DFT results

P-4m2 phase of InAlP2 in which carbon substitutes for 12.5% of the aluminum atoms (1.4×10²¹ dopants per cm³), ordered alloy, periodic array of neutral dopants, at the undoped r2SCAN lattice, site symmetry m by r2SCAN (remark: not checked against measurements; another form is close in energy, and other methods may prefer it) => average bond length around C 2.162 Å, shortest distance from C to an atom in its first coordination shell 1.863 Å, longest first-neighbour distance around the carbon atom 3.020 Å, distance of C from the ideal lattice position 0.65 Å, magnetic moment per dopant atom 1 μB, average first-shell distance around the replaced atom in the undoped lattice 2.389 Å
AlP (F-43m) at a substitutional C doping level of 7.6×10²⁰ cm⁻³ (Al-site dopant fraction x = 3.12%), ordered neutral dopants, r2SCAN lattice parameters of the pristine host, site symmetry -43m by r2SCAN (remark: not checked against measurements) => average bond length around C 2.047 Å, distance of C from the ideal lattice position 0.00 Å, magnetic moment per dopant atom 0.87 μB, average first-shell distance around the replaced atom in the undoped lattice 2.372 Å